First-principles data

formula	symmetry	method	result
Gd2YNi3Al3	Amm2	r2SCAN	plasma frequency ωp 2.56 eV; √⟨v_F²⟩ 2.66 ×10⁵ m/s; interconnect figure of merit ρλ 22.1 ×10⁻¹⁶ Ω m²; minimum plasma frequency 2.15 eV; ħω_p (max) 3.01 eV; ρ × λ (best axis) 17.6 ×10⁻¹⁶ Ω m²
Al3Ag6Mg	P21/m	r2SCAN	atomic volume 16.7 A^3/atom